Simulation summary

| compound | symmetry | system | method | remark | result |
|---|---|---|---|---|---|
| gaseous tetrakis(trifluorophosphine)platinum (Pt(PF3)4) | - | Pt atom (bonded to 4 P), isolated molecule | RPBE ΔSCF on r2SCAN+rVV10 geometries | its lab check passed, but lacked some of these elements; less sure for a transition metal in a compound | core-level Pt 4f7/2 binding-energy shift (relative to Pt bonded to 8 C in gaseous Pt(MeCp)Me3) 1.49 eV |
| 4H-silicon carbide | - | sulfur-on-silicon substitution, k configuration on the Si sublattice, M(q = -1) = 1 μ_B, M(q = -2) = 0 μ_B | DD-r2SCAN | - | offset ΔQ of the potential energy curve minima for charge states -1 and -2 1.02 amu^½ Å; maximum displacement of any atom between the q = -1 and q = -2 geometries 0.21 Å |
| (01-12) face of α-AlF₃ after addition of one AlF₃ formula unit | - | reaction Al* + 3 F* + Hhfac(g) → AlF2(hfac)(g) + HF(g) at the added Al atom (originally bonded to 5 F), surface unit cell of 1.92 nm² | HSE06-D3(BJ)//r2SCAN+rVV10 | r2SCAN+rVV10 missed its lab check on which materials etch | overall ΔE per removed atom 2.26 eV |
| dissociative electron attachment to gas-phase GaFI₂ yielding GaI₂⁻ + F | - | - | PBE0-D3(BJ)//ωB97X-D3(BJ) | not checked against measurements | minimum energy thermochemically required for the reaction at 0 K 1.79 eV |
| InGaZnO₄ (amorphous, low density, 5.24 g/cm³) | - | O atom (neighbours In at 2.09 Å (which has 4 O), Zn at 2.13 Å (5 O), In at 2.14 Å (4 O), Zn at 2.15 Å (4 O); 3.6 Å from the defect) at an O vacancy (charge +1; the missing O was bonded to 1 In, 1 Ga and 1 Zn; nearest metals In at 1.8 Å, Zn at 2.1 Å, Ga at 2.8 Å, In at 3.0 Å and Ga at 3.3 Å) | HSE06 on r2SCAN geometries | a learned potential made the glass; this form is never the stable one in HSE06 | s-projected atomic spin population (PAW sphere) 0.007 electrons; atomic p spin population (PAW sphere) 0.052 electrons |
| the gas-phase dissociative electron attachment e⁻ + HfCl3(OCH2CF3) → HfCl2(OCH2CF3)⁻ + Cl | - | - | PBE0-D3(BJ)//ωB97X-D3(BJ) | not checked against measurements | minimum energy thermochemically required for the reaction at 0 K 4.14 eV |
| AlH₂F* → AlHF* + H* on Al/Ni-terminated NiAl(110) | - | - | harmonic transition-state theory on optB88-vdW//rev-vdW-DF2 | the same calculation in rev-vdW-DF2 missed its lab check on barriers | decadic logarithm of the forward rate coefficient in s⁻¹ at 200 °C 12.4; decadic logarithm of the forward rate coefficient in s⁻¹ at 300 °C 12.6; decadic logarithm of the forward rate coefficient in s⁻¹ at 400 °C 12.7; log10 of the reverse rate constant in s⁻¹ at 300 °C, per site at unit coverages 11.8; log₁₀ of the surface reaction probability per collision from the gas phase at 300 °C 0.0 |
| gaseous Ti(CH3CH(CH3)O)F3 | - | - | ωB97X-D3(BJ) | - | electric dipole magnitude 3.76 D |
| clean (0001) surface of ruthenium | - | band of the Ru-O stretch of O bonded to Mo and Ru (the lower in wavenumber of 2 such; one mode per cell) at the reacting site after the step MoO2Cl2 → MoO2Cl* + Cl*, 1.0 nm² supercell | rev-vdW-DF2 | not checked against measurements; the product may have lower forms | IR intensity per cell with the field normal to the surface 0.1 km/mol |
| CH adlayer on the Si/Ti-terminated Ti₅Si₃(0001) surface | - | 1.44 nm² surface supercell | r2SCAN+rVV10//rev-vdW-DF2 | not checked against measurements; the surface itself rearranges; run without spin, with rev-vdW-DF2's change with spin added; the program warned about an electronic state | ΔEf per adsorbate at 9.7 nm^-2 vs. CH₄(g) and H₂(g), mean 1.29 eV |
| bixbyite indium oxide | No. 206 | potassium-on-indium substitution, In position of site symmetry S₆, defect charge -2, electron-phonon scattering not included | r2SCAN + T-matrix and Boltzmann transport | this method missed its lab check on dopants that give free carriers; the defect's scattering is probably a little low; rough, as an atom is too loosely held to be harmonic | lattice contribution to the thermal conductivity at room temperature with 1 × 10¹⁷ defects per cm³ 13.4 W/(m K); kL (300 K, defect conc. 1e18 cm⁻³) 13.4 W/(m K); lattice thermal conductivity (LTC) with 1 × 10^19 defects/cm^3 at room temperature 13.2 W/(m K); κL at room temperature with 1 × 10²⁰ defects/cm³ 11.7 W/(m K); phononic thermal conductivity at room temperature with 1 × 10²¹ defects per cubic centimetre 7.53 W/(m K) |
| clean (10-10) facet of wurtzite-structure ZnO | - | ligand transfer O* + Htfac → O-H* + tfac* (tfac = trifluoroacetylacetonate), which hands tfac to a top Zn atom (originally bonded to 3 O), surface unit cell of 1.34 nm² | r2SCAN+rVV10 | - | d_O-Zn (new bond, product) 2.03 Å; d_H-O (new bond, product) 0.99 Å |
| a 6-atom Ti cluster on TiN(111), with a full layer of O in the places of the next N | - | lowest flat-lying form | r2SCAN+rVV10 | its magnetic state differs between methods; an idealized termination | min. d(Ti–Ti), intracluster 2.80 Å; distance to the nearest surface O atom 2.00 Å; total Bader charge of the cluster 6.01 e; sum of the Hirshfeld spin moments of the cluster atoms 7.2 Bohr magnetons; E_adh (vs. isolated cluster at its as-adsorbed geometry, positive if bound) 17.42 eV |
| α-cristobalite SiO₂ (101) with silanol number αOH = 4.9 nm⁻² (single silanols) | - | Si atom (in Cl5Si2; bonded to 3 Cl and Si) of the adsorbed product of the step O-H* + Si2Cl6 → O-Si(SiCl3)Cl2* + HCl (SiCl3 = trichlorosilyl), adsorbed at an areal density of 0.61/nm² | PBEsol ΔSCF on r2SCAN+rVV10 geometries | its lab check passed, but had no case like this; the product may have lower forms | Si 2p3/2 binding energy (referenced to the vacuum level of the adsorbate-free surface, calibrated to one measured line) 108.60 eV; Si 2p3/2 relative binding energy (substrate line set to zero) 0.20 eV |
| anatase polymorph of TiO₂ with substitution of 2 Ti by Al and 2 O by F in every 8 formula units | - | lowest in energy of the arrangements tried, cell shape and volume relaxed, space group P2221, parent anatase cell axes with a ≤ b | GGA-PBEsol | not checked against measurements | lattice parameter a 3.734 Å; lattice constant b 3.734 Å; lattice constant c 9.564 Å; volume per formula unit 33.35 Å³ |
| Cu at the Σ13 (431)[-111] symmetric tilt grain boundary in bcc Mo | - | area per solute atom of 1.01 nm² | RPBE | the same calculation in r2SCAN missed its lab check | impurity segregation energy from substitutional solution in bulk molybdenum, energetically most favourable site (negative if bound) -0.60 eV |
| MoOBr₂ adsorbed on the Si-terminated (112) surface of tetragonal MoSi₂ | - | - | detailed balance with unit sticking on rev-vdW-DF2 | this method missed its lab check on binding energies; some starts fell apart, so it may be short-lived | desorption rate constant at 200 °C, log10(k/s⁻¹) -25.7; desorption rate constant at 300 °C, log10(k/s⁻¹) -17.9; desorption rate constant at 400 °C, log10(k/s⁻¹) -12.5 |
| 2H-molybdenum disulfide | - | palladium-on-molybdenum substitution | HSE | a less sure level; a lower state may be missing | emission FWHM at room temperature for electron capture in charge state 0 0.21 eV |
| amorphous In-Ga-Zn oxide (In:Ga:Zn = 2:1:1) | - | O atom (neighbours In at 2.09 Å (which has 5 O), In at 2.13 Å (4 O), In at 2.29 Å (6 O), In at 2.30 Å (6 O); 2.55 Å from the defect) at an O vacancy (charge +2; the missing O was bonded to 3 In; nearest metals In at 2.2 Å, In at 2.5 Å, Ga at 2.7 Å, Zn at 2.7 Å and Zn at 2.8 Å) | r2SCAN ΔSCF | not checked against measurements; a learned potential made the glass; includes a lasting rearrangement of the glass; without the cell's charged background, about 0.2 eV higher per unit of positive charge | O 1s chemical shift in binding energy, referenced to the average of all O sites in the defect-free film 0.58 eV |
| *CH₂CHCHCH₂O + *O → *CH₂CHCHCHO + *OH on Ir(211) | - | - | harmonic transition-state theory on r2SCAN+rVV10//rev-vdW-DF2 | the same calculation in rev-vdW-DF2 missed its lab check on barriers | log10(kf/s⁻¹) at 200 °C, per site at unit coverages -11.1; log10(kf/s⁻¹) at 300 °C, per site at unit coverages -6.9; log10(kf/s⁻¹) at 400 °C, per site at unit coverages -3.9; log10 of the reverse rate constant in s⁻¹ at 300 °C, per site at unit coverages -12.1 |
| NH₂/NH-terminated amorphous Si₃N₄ (4.3 NH₂/nm², 4.3 NH/nm²) | - | reaction [CH3O3S]* + MoO2Cl2 → Cl* + [CH3O3S]MoO2Cl at a full inhibitor layer of methanesulfonic acid (bound by MeSO3H + NH2* → CH3SO3* + NH3; 3.4 per nm²), 1.16 nm² surface unit cell | rev-vdW-DF2//r2SCAN+rVV10 | not checked against measurements; from a constrained structure, not a true saddle; its edge-sharing tetrahedra may be unusually reactive; one patch of a glass that a learned potential made; the slab has a lower form | transition-state energy relative to the separated reactants 1.78 eV; activation barrier from the adsorbed state 2.36 eV |
| gas-phase reaction WF2 → WF + F | - | - | ωB97M-V//PBE0-D3(BJ) | spin-orbit coupling is treated only roughly; a ground state's spin is unsure | reaction enthalpy for bond cleavage at 298 K 610.6 kJ mol⁻¹; Gibbs energy change on reaction at 298 K and 1 bar 568 kJ mol⁻¹; Gibbs energy change on reaction at 500 K and 1 bar 537 kJ mol⁻¹; Gibbs energy change on reaction at 700 K and 1 bar 506 kJ mol⁻¹ |
| monoclinic hafnium oxide | - | molybdenum-on-hafnium substitution, charge -2, spin 1, about C1 symmetry, nucleus: Hf with 7 O at 2.03 to 2.25 Å, 3.16 Å from the atom with the most spin | r2SCAN on HSE06 geometries | this charge is never the stable one | N↑ − N↓ in the atom's Voronoi cell -0.007 electrons |
| gas-phase reaction Sc(Me-amd)Cp2 → Sc(CH3NC(CH2)NCH3)Cp + CpH | - | Me-amd: N,N'-dimethylacetamidinate | transition-state theory on CCSD(T)//PBE0-D3(BJ) with Lindemann falloff | the same calculation in ωB97M-V missed its lab check on main-group rates; the saddle lies below the separated products | log10 of the rate constant in s⁻¹ at 300 °C in 100 Pa of N₂ -10.1 |